Crystal & Space group & Case & Method & Remark & Result \\
\hline
MnGaAl & Amm2 & Sn substituting for Al (site 1 of 2), 1 in 12 & HSEsol & doubtful: the cells may be in different spin or electronic states, so their differences needn't come from the stated change & mean density of states in a window of roughly ±0.4 eV centred on E$_{F}$ 0.311 states/eV per atom; spin polarization ratio near the Fermi energy -10.59 %; net μ$_{spin}$ per cell 27.64 Bohr magnetons; maximum atom-resolved spin moment 3.116 Bohr magnetons \\
InPd$_{5}$ & R32, rhombohedral & point defect Au$_\text{Pd}$ (next to 2 In and 10 Pd), 1 out of 20 & HSE & doubtful & mean density of states in a window of roughly ±0.4 eV centred on E$_{F}$ 0.412 states/eV per atom \\
Cu2Sb-type manganese aluminum germanide & - & point defect Fe$_\text{Al}$, 1 out of 8 & r²SCAN & - & mean density of states in a window of roughly ±0.4 eV centred on E$_{F}$ 0.398 states/eV per atom; spin polarization ratio near the Fermi energy 9.31 %; net μ$_{spin}$ per cell 22.11 Bohr magnetons; maximum atom-resolved spin moment 3.011 Bohr magnetons \\
Ag$_{3}$Cu$_{2}$IrNi$_{6}$ & Immm, orthorhombic & - & optPBE-vdW & - & mean density of states in a window of roughly ±0.4 eV centred on E$_{F}$ 1.276 states/eV per atom; spin polarization ratio near the Fermi energy -18.20 %; maximum atom-resolved spin moment 0.301 Bohr magnetons \\
Ga$_{4}$Nb$_{5}$ & P6$_{3}$/mcm, hexagonal & - & r²SCAN & - & mean density of states in a window of roughly ±0.4 eV centred on E$_{F}$ 0.448 states/eV per atom \\
Ga$_{3}$In$_{4}$SeTe$_{6}$ & P$\bar{1}$, triclinic & - & HSE & - & mean density of states in a window of roughly ±0.4 eV centred on E$_{F}$ 0.402 states/eV per atom \\
C$_{3}$Hf$_{2}$V & P$\bar{3}$m1, trigonal & point defect Ge$_\text{C}$ (next to 3 Hf and 3 V), 1 out of 12 & r²SCAN & - & mean density of states in a window of roughly ±0.4 eV centred on E$_{F}$ 0.328 states/eV per atom \\
Ti$_{2}$C (dititanium carbide) & I4$_{1}$/amd, tetragonal & point defect Ta$_\text{Ti}$, 1 out of 16 & DFT-LDA & - & mean density of states in a window of roughly ±0.4 eV centred on E$_{F}$ 0.549 states/eV per atom \\
Heusler AlCo$_{2}$Nb & - & point defect Sc$_\text{Nb}$, 1 out of 8 & r²SCAN & - & mean density of states in a window of roughly ±0.4 eV centred on E$_{F}$ 0.315 states/eV per atom; spin polarization ratio near the Fermi energy 83.90 %; net μ$_{spin}$ per cell 14 Bohr magnetons; maximum atom-resolved spin moment 1.137 Bohr magnetons \\
InMgPd$_{14}$ & P4/mmm, tetragonal & point defect B$_\text{i}$ (q = 0), 32 atoms per supercell & GGA-PBEsol & - & mean density of states in a window of roughly ±0.4 eV centred on E$_{F}$ 1.027 states/eV per atom \\
orthorhombic platinum monosilicide & - & point defect In$_\text{Pt}$, 1 out of 16 & r²SCAN+SOC & - & mean density of states in a window of roughly ±0.4 eV centred on E$_{F}$ 0.266 states/eV per atom \\
Al$_{15}$Co$_{4}$GaIr$_{8}$Rh$_{4}$ & R3m, rhombohedral & - & GGA-PBEsol & - & mean density of states in a window of roughly ±0.4 eV centred on E$_{F}$ 0.380 states/eV per atom \\
CuIrMg$_{4}$ & P4/mmm, tetragonal & point defect C$_\text{i}$ (q = 0), 24 atoms per supercell & AM05 & - & mean density of states in a window of roughly ±0.4 eV centred on E$_{F}$ 0.314 states/eV per atom \\
AuCNi$_{3}$ & Pm$\bar{3}$m, cubic & - & r²SCAN & - & mean density of states in a window of roughly ±0.4 eV centred on E$_{F}$ 0.840 states/eV per atom; spin polarization ratio near the Fermi energy -16.35 %; maximum atom-resolved spin moment 0.280 Bohr magnetons \\
SeTe & P2$_{1}$2$_{1}$2$_{1}$, orthorhombic & - & GGA-PBEsol & doubtful & mean density of states in a window of roughly ±0.4 eV centred on E$_{F}$ 0.403 states/eV per atom \\
AsLaPt & P6$_{3}$/mmc, hexagonal & - & GGA-PBEsol & - & mean density of states in a window of roughly ±0.4 eV centred on E$_{F}$ 0.348 states/eV per atom \\
YGa3 & Pm-3m & - & r²SCAN & doubtful & mean density of states in a window of roughly ±0.4 eV centred on E$_{F}$ 0.330 states/eV per atom \\
CaZn3Ga & I4mm & Sn substituting for Ga, 1 in 5 & HISS & - & mean density of states in a window of roughly ±0.4 eV centred on E$_{F}$ 0.320 states/eV per atom \\
FeGe$_{4}$Mn$_{3}$Y$_{2}$ & C222, orthorhombic & - & r²SCAN & - & mean density of states in a window of roughly ±0.4 eV centred on E$_{F}$ 0.572 states/eV per atom; spin polarization ratio near the Fermi energy 3.95 %; maximum atom-resolved spin moment 2.750 Bohr magnetons \\
Ti4InC2P & P-6m2 & - & r²SCAN & - & mean density of states in a window of roughly ±0.4 eV centred on E$_{F}$ 0.461 states/eV per atom \\
alpha-AuTi & - & point defect Ag$_\text{Au}$, 6.25% Ag-doped & r²SCAN & - & mean density of states in a window of roughly ±0.4 eV centred on E$_{F}$ 0.533 states/eV per atom \\
SrMg2Pt & R3m & - & DFT-LDA & - & mean density of states in a window of roughly ±0.4 eV centred on E$_{F}$ 0.534 states/eV per atom \\
HfTa$_{3}$V$_{8}$ & P3m1, trigonal & - & TM & - & mean density of states in a window of roughly ±0.4 eV centred on E$_{F}$ 1.264 states/eV per atom \\
L12 NbRu$_{3}$ & Pm$\bar{3}$m, cubic & point defect Zr$_\text{Ru}$, 1 out of 24 & MS-PBEl & - & mean density of states in a window of roughly ±0.4 eV centred on E$_{F}$ 1.051 states/eV per atom \\